Calculated properties

Calculations on an antipolar o-HfO2 (010) film (Pbca, freestanding, 6 cation layers thick) (clean surfaces, biaxial strain ε = +1.5%, indices of the 10.0 × 5.2 × 5.0 Å bulk cell) with r2SCAN+rVV10 (remark: not checked against measurements) yield a σ_11 for bulk material strained to match the film (axis 1 along the 5.12 Å in-plane cell edge, tension positive) of 6.83 GPa, a σ_22 for bulk material strained to match the film (axis 2 in-plane and perpendicular to the 5.12 Å cell edge, tension positive) of 6.29 GPa, an abs(σ_xy) of the bulk at equal strain (x ∥ 5.12 Å cell edge, xy = film plane) of 0.00 GPa, a surface stress f_xx (x along the 5.12 Å cell edge, tensile > 0) of -5.13 N/m, a τ_⊥ (surface stress normal to the 5.12 Å cell edge, tension positive) of -3.51 N/m and a magnitude of the shear component of the surface stress along the 5.12 Å axis of 1.45 N/m.